Simulation summary

- Hf(NMe2)4 adsorbed on bare W(110), coverage 0.88 per nm², intact: r2SCAN+rVV10 (remark: at best metastable, as a reacted form is lower in r2SCAN+rVV10) shortest bond from adsorbate N to surface W 2.30 Å, largest change in Hf-N bond length on adsorption 0.139 Å, largest change in C-N bond length on adsorption 0.028 Å, largest change in C-H bond length on adsorption 0.027 Å
- NH3* on clean W2N(001) (tetragonal, β-Mo2N prototype), coverage 0.68 per nm², intact: vdW-DF2 (remark: the surface is metastable, as it has a lower form) shortest bond from adsorbate N to surface W 2.31 Å
- benzotriazole adsorbed on bare monoclinic WO3(001), coverage 0.92 per nm², intact: r2SCAN+rVV10 shortest bond from adsorbate N to surface W 2.36 Å, shortest hydrogen bond (N-H···O, from the adsorbate's H to the acceptor) 1.74 Å, largest change in N-H bond length on adsorption 0.021 Å, largest change in N-N bond length on adsorption -0.014 Å, largest change in C-N bond length on adsorption -0.014 Å